MgZnSe2 [P-4m2]; GGA-PBEsol; hole eff. mass (directional harmonic avg.) 0.341 mₑ; Γ-point frequency of the computational cell's topmost phonon branch 303.5 1/cm; alloy formation enthalpy from the F-43m parent compounds ZnSe and MgSe 16.23 meV per atom
monoclinic Ga1 In1 Se2 [Cm], nanosheet, 2L; vdW-DF2; hole eff. mass (directional harmonic avg.) 2.114 mₑ